Computed values

Within LDA+U, arsenic on the selenium site (As_Se) (next to 1 Cr, 3 Na and 2 Sc) in monoclinic Na2ScCrSe4 (space group P2/m) (site fraction 1/16) (remark: doubtful: the moment doesn't fit the electron count, so bands are partly filled on this k-mesh) is found to have a net spin magnetization integrated over the cell of 11.27 Bohr magnetons and a maximum local spin moment of 3.237 Bohr magnetons.

triclinic Sr3Ca15Bi2Te16 (space group P1) (well-separated dopants) was studied in SCAN (remark: doubtful: the moment doesn't fit the electron count, so bands are partly filled on this k-mesh), where its net spin magnetization integrated over the cell equals 1.5 Bohr magnetons and its maximum local spin moment equals 0.316 Bohr magnetons.